| Compound | Method | Remark | Energy difference between substitutional N and the most stable state of N there [eV] | Relative energy of interstitial N, referenced to the most stable N state there [eV] |
|---|---|---|---|---|
| N solute diffusion along the fcc-Ir Σ7 (321)/[-111] symmetric tilt GB | r2SCAN meta-GGA | this method missed its lab check | 0.55 | 0.00 |
| N diffusion along the Σ7 (21-30)[0001] symmetric tilt grain boundary in hcp Ru | GGA-PBEsol | the same calculation in r2SCAN missed its lab check | 0.85 | 0.00 |